Simulation summary

According to r²SCAN, 3C-SiC:N (F-43m, [N] = 3.0×10²¹ cm⁻³, 6.25% of C sites) (neutral dopants in a periodic supercell, undoped r2SCAN lattice parameters, without SOC) (remark: not checked against measurements) has a doping-induced valence band edge shift (aligned at the host cores) of -0.144 eV, a Bloch spectral weight of the VB edge of 95 %, a N character at the top of the valence band of 2.2 %, a change in CBM energy due to doping, with the host atom cores as reference of -0.110 eV, a remaining spectral weight at the bottom of the conduction band of 99 % and a percentage contribution of nitrogen to the conduction band minimum (CBM) of 2.3 %.